At the MACE-MPA-0 (machine-learned potential) level, ordered Sn0.25Si0.25Ge0.5 (space group R3m) ((0001) biaxial strain, ε = +1.6%) shows a mean atomic volume of 26 Å3/atom.
At the DFT (r2SCAN) level, Fe5Co3Pt2 (space group R-3m) shows a DOS near EF (about ±0.2 eV) of 0.884 states/eV per atom, a spin polarization around the Fermi energy of -68.65 % and a largest local magnetic moment (spin contribution) of 3.167 μB.
According to DFT (PBEsol), KNiPS4 (space group P4_2/mnm) has a me* of 1.04 m_0.
At the DFT (PBE) level, delta′-Ti2N (+3% equibiaxial strain in (001), other strain components zero) shows a mean nearest-neighbour distance of 2.046 Å, a shortest N–X distance (X in the first shell) of 2.046 Å and a d_max from N to its first coordination shell of 2.143 Å.